Simulation summary

Within r2SCAN with HSE06 band edges, Sm on Ba's site in dolomite-type BaTi(BO3)2 [R-3] (remark: further charges may be stable; The perfect crystal gains by a distortion that a defect or a carrier set off in another calculation, so it is probably unstable at 0 K, and these numbers are for the undistorted form) is found to have a unpaired electrons outside 4f shells (charge +1) of 0.00 and a unpaired electrons outside 4f shells (charge 0) of 1.

The (010) surface of K6ZnBi5 [Pmmn] (ending in K over Bi) was studied in r2SCAN+rVV10, where its surface energy equals 0.3 J/m².

S vacancy in Mo3Se4S2 [P3m1] (site 1b at 1/3 2/3 0.27, in the growth that favours it most) was studied in r2SCAN+rVV10 with HSE06 band edges, where its formation energy with Fermi level in mid gap equals 1.92 eV.

The (10-1) surface of Sr2ZnBiP [P21/m] (ending in Bi over Sr, from the bulk band edges) was studied in r2SCAN+rVV10, where its ionization potential equals 3.4 eV.